{"formula": "InZrY2", "sg": "P4/mmm", "xc": "DFT (r2SCAN)", "mean interband ε2 from 800 to 2500 nm": 34}
{"formula": "Mg(NO3)3", "sg": "Cc", "xc": "DFT (r2SCAN)", "net moment [μB/atom]": 0.08}
{"formula": "Ca3SiN3H", "sg": "C2/c", "xc": "r2SCAN + spin-orbit coupling", "valence spin splitting [meV]": 0.00, "valence spin splitting coefficient α [eV Å]": 0.00, "conduction spin splitting [meV]": 0.00, "conduction spin splitting coefficient α [eV Å]": 0.00}
{"formula": "Sn4Zn3AgBa2", "sg": "P-4m2", "xc": "DFT (r2SCAN)", "colour CIELAB (L*)": 77, "colour CIELAB (a*)": -1, "colour CIELAB (b*)": -3, "colour CIELAB (C*)": 3}
{"formula": "CrFe2Pt", "sg": "I4/mmm", "xc": "DFT (r2SCAN)", "colour CIELAB (L*)": 80, "colour CIELAB (a*)": 1, "colour CIELAB (b*)": 0.00, "colour CIELAB (C*)": 1}
{"formula": "β-chromium orthophosphate", "xc": "r2SCAN+U", "electron density of states mass [m_e]": 6.6, "effective density of conduction states at 300 K [per cm³]": 4.2e+20, "distance to the next conduction band of its spin [eV]": 0.00, "hole mass [m_e]": 7.1, "hole density of states mass [m_e]": 9.9, "effective density of valence states at 300 K [per cm³]": 7.8e+20}
{"formula": "Al2Ba2Ge3", "sg": "C2/m", "xc": "DFT (r2SCAN)", "nearest neighbours (Ge–Ge) [Å]": 2.43, "nearest neighbours (Al–Ge) [Å]": 2.58, "nearest neighbours (Ba–Ge) [Å]": 3.23}
{"formula": "InK2AsCl6", "sg": "R3", "xc": "r2SCAN+rVV10 shifted to the HSE06 gap", "refractive index at long wavelengths": 2.23, "electronic permittivity": 4.98, "refractive index at 589 nm": 2.64, "birefringence at long wavelengths": 0.018, "birefringence at 589 nm": 0.023, "onset of direct absorption at 1 per μm [eV]": 1.66}
{"formula": "CrMn22C6", "sg": "Fm-3m", "xc": "DFT (r2SCAN)", "net moment [μB/atom]": 0.00}
{"formula": "CuSbS3", "sg": "R-3", "xc": "r2SCAN+rVV10", "elastic constant (C15) [GPa]": -3.0}
{"formula": "Ag2Rb2F5", "sg": "P4/mmm", "xc": "DFT (r2SCAN)", "site moments (Ag) [μB]": 0.08}
{"formula": "Zr2AsTe2", "sg": "R-3m", "xc": "r2SCAN+rVV10", "interband ε2 (0.5 eV)": 16, "interband ε2 (0.75 eV)": 13, "interband ε2 (1 eV)": 8.1, "interband ε2 (1.25 eV)": 5.1, "interband ε2 (1.5 eV)": 7.3, "interband ε2 (2 eV)": 12}
{"formula": "Li2Ba2PuO6", "sg": "R-3m", "xc": "r2SCAN+U", "largest spin moment within a sphere [μB]": 2.10}
{"formula": "cubic perovskite silver metaniobate", "xc": "DFT (r2SCAN)", "distance to the next valence band [eV]": 0.33}
{"formula": "InLiK2P2", "sg": "Cmce", "xc": "DFT (r2SCAN)", "mean Bader charge (K) [e]": 0.76, "mean Bader charge (Li) [e]": 0.87, "mean Bader charge (In) [e]": 0.74, "mean Bader charge (P) [e]": -1.56}
{"formula": "HfFr4Po4", "sg": "I-42m", "xc": "r2SCAN+rVV10", "energy of formation [eV/atom]": -0.98}